DFT results

With DFT-HSE06, we obtain for MgAl2H8 (magnesium aluminum hydride) (No. 164) a theoretical least direct gap of 6.17 eV. With DFT-r2SCAN, we obtain for Ta5Ga3C (P63/mcm) a formation energy of -0.47 eV/atom. With r2SCAN+rVV10, we obtain for Br4CsIn (No. 85) a magnetic moment of 0.00 μB/atom. With DFT-r2SCAN, we obtain for ZnCoSnSe4 (I-42m) a largest atomic moment of 2.27 μB, a magnetisation of 0.00 T and a lead of parallel spins over the best other order of -116 meV per magnetic atom. With DFT-r2SCAN, we obtain for BeC4K2 (No. 122) a volume of 17.7 Å³/atom. With r2SCAN+rVV10, we obtain for FeBr3 (ferric bromide) (No. 193) a density of 4.44 g/cm³ and a cohesive energy of 2.98 eV/atom. Experiment gives FeBr3 (R-3) a cohesive energy of 2.64 eV per atom (heats of formation). Experiment gives FeBr3 (phase not stated) a density of 4.5 g/cm³ (298 K, hexagonal crystals). With DFT-r2SCAN, we obtain for LuYTaVO8 (I-4) an energy above competing phases of 29 meV/atom. With DFT-r2SCAN, we obtain for NiPtZr4 (No. 97) a formation energy of -0.57 eV/atom.